Simulation summary

Within GFN1-xTB (tight binding), the iridium germanide Ir8Ge in I4/mmm (+3% biaxial strain in the (110) plane) is found to have a volume of 14 Å³/atom.
the tantalum platinum silicide Ta2PtSi2 in Immm was studied in DFT-PBEsol, where its elastic Debye temperature equals 393.9 K.